Simulation summary

crystal  symmetry  system  functional  result
CoNi2Si6  P-3m1  (0001) surface  the study of adsorption in HSE06+D4 (starting from r2SCAN's structures)  adsorption energy of H by HSE06+D4 -0.01 eV; adsorption energy of S by HSE06+D4 -0.90 eV; adsorption energy of H less that of S by HSE06+D4 0.89 eV
rhombohedral Rb4MgF6  R-3c  -  r2SCAN+rVV10  density 3.96 g/cm³; energy above competing phases 30 meV/atom; cohesive energy 4.16 eV/atom
monoclinic Ca2IrTaO6  P21/c  -  GGA-PBEsol  shear modulus 77 GPa; Young's modulus 204 GPa
orthorhombic Al3BC  Pnma  -  r²SCAN  shear modulus 139 GPa; Young's modulus 319 GPa
tetragonal CsIr2Si2  I4/mmm  -  r²SCAN  volume 24.3 Å³ per atom
orthorhombic LaMgGe  Cmcm  -  r²SCAN  density 4.53 g/cm³; energy above competing phases 301 meV/atom; cohesive energy 3.59 eV/atom; states at Fermi level 0.53 per eV per atom
cubic Ca3SnTe4  Pm-3m  -  r2SCAN+rVV10  density 4.87 g/cm³; energy above competing phases 6 meV/atom; cohesive energy 4.03 eV/atom
triclinic Zn4Ti3Ge3O16  P1  -  a fit to the RPA's screening (on r2SCAN's bands)  inverse range of the screening 1.43 Å⁻¹
orthorhombic PbGaF7  Imma  -  r2SCAN+rVV10  electron effective mass 0.76 electron masses
cubic NaBa2AlO4  P213  -  HSE  calculated least direct gap 4.72 eV
orthorhombic AgHg2BS4  Pmn21  -  r²SCAN  formation energy -0.28 eV per atom
orthorhombic Mg3WN4  Pmn21  -  G0W0@r2SCAN  calculated band gap by G0W0 4.92 eV
monoclinic In8Te12S3  C2/c  -  r2SCAN+rVV10  density 5.69 g/cm³; energy above competing phases -12 meV/atom; cohesive energy 3.09 eV/atom
monoclinic LiBeB5As  C2/m  -  r2SCAN+rVV10  formation energy -0.23 eV per atom
MgBe2Te3  Cmc21  Li on Be's site  r2SCAN, against HSE06's band edges  dopant acceptor level above the valence-band top 0.18 eV; defect's deepest level, from the nearer band edge 0.18 eV
rhombohedral AcPaC2(10-14)  R-3m  -  r2SCAN+rVV10  work function 2.64 eV